* Al1 Fe3 Si2 [#123]: HSE06 D(E) averaged from about 0.4 eV below to about 0.4 eV above EF 0.178 states/eV per atom
* Cd1 Mg1 N1 Sc1 [#10], 1 + 1 superlattice: LDA D(E) averaged from about 0.4 eV below to about 0.4 eV above EF 0.732 states/eV per atom
* FePt4Pd3 [I4/mmm]: r2SCAN D(E) averaged from about 0.4 eV below to about 0.4 eV above EF 0.850 states/eV per atom, near-EF spin polarization -19.48 %, largest atomic spin magnetic moment 3.458 Bohr magnetons
* rutile NbO2 [#136]: LDA D(E) averaged from about 0.4 eV below to about 0.4 eV above EF 0.479 states/eV per atom
* Ir2 Pd1 Pt2 V1 [#12], 1 + 1 superlattice: r2SCAN+SOC D(E) averaged from about 0.4 eV below to about 0.4 eV above EF 1.112 states/eV per atom
* In1 Ru2 Ta1 [#225]: PBEsol D(E) averaged from about 0.4 eV below to about 0.4 eV above EF 0.271 states/eV per atom
* LaCoSiP [P4/nmm]: HISS (remark: doubtful: the cells may be in different spin or electronic states, so their differences needn't come from the stated change) D(E) averaged from about 0.4 eV below to about 0.4 eV above EF 0.303 states/eV per atom, near-EF spin polarization 21.35 %, largest atomic spin magnetic moment 0.846 Bohr magnetons
* Hf1 Ti1 V6 [#99], 1 + 1 superlattice: r2SCAN+D3(BJ) D(E) averaged from about 0.4 eV below to about 0.4 eV above EF 1.505 states/eV per atom
* Fe2 La1 Sc1 W2 [#53], 2 + 2 superlattice: PBEsol D(E) averaged from about 0.4 eV below to about 0.4 eV above EF 1.054 states/eV per atom, near-EF spin polarization -5.01 %, largest atomic spin magnetic moment 0.596 Bohr magnetons
* Ag4 Sc1 Sn1 [#216]: PBEsol D(E) averaged from about 0.4 eV below to about 0.4 eV above EF 0.677 states/eV per atom
* Fe1 Ni4 [#87]: PBEsol D(E) averaged from about 0.4 eV below to about 0.4 eV above EF 1.169 states/eV per atom, near-EF spin polarization -55.72 %, largest atomic spin magnetic moment 2.687 Bohr magnetons
* Ag1 Cu1 Nb10 [#65], 2 + 2 superlattice: mTASK D(E) averaged from about 0.4 eV below to about 0.4 eV above EF 0.889 states/eV per atom
* WPd4 [I4/m]: LDA D(E) averaged from about 0.4 eV below to about 0.4 eV above EF 0.712 states/eV per atom
* Ce1 Ir1 Si1 [#109]: r2SCAN D(E) averaged from about 0.4 eV below to about 0.4 eV above EF 2.115 states/eV per atom
* B1 W2 [#60]: MS2 D(E) averaged from about 0.4 eV below to about 0.4 eV above EF 0.411 states/eV per atom
* Ce1 La1 Pt8 [#123], 1 + 1 superlattice: r2SCAN D(E) averaged from about 0.4 eV below to about 0.4 eV above EF 1.317 states/eV per atom
* TaZrInAl [P4mm]: r2SCAN D(E) averaged from about 0.4 eV below to about 0.4 eV above EF 0.470 states/eV per atom
* Os4Al [I4/m]: r2SCAN D(E) averaged from about 0.4 eV below to about 0.4 eV above EF 0.913 states/eV per atom
* CdRu2P [Cmcm]: LDA D(E) averaged from about 0.4 eV below to about 0.4 eV above EF 0.679 states/eV per atom
* VCoSi [P63/mmc]: LDA D(E) averaged from about 0.4 eV below to about 0.4 eV above EF 1.036 states/eV per atom
* Ag1 Sb1 [#51]: PBEsol D(E) averaged from about 0.4 eV below to about 0.4 eV above EF 0.404 states/eV per atom
* LaMnGa [P4/nmm]: MVS D(E) averaged from about 0.4 eV below to about 0.4 eV above EF 0.663 states/eV per atom, near-EF spin polarization -18.83 %, largest atomic spin magnetic moment 3.713 Bohr magnetons
* Fe1 Hf6 Se2 [#189]: PBEsol D(E) averaged from about 0.4 eV below to about 0.4 eV above EF 0.674 states/eV per atom
* Hf4 Sn1 Zn1 [#123], 1 + 1 superlattice: LDA D(E) averaged from about 0.4 eV below to about 0.4 eV above EF 0.675 states/eV per atom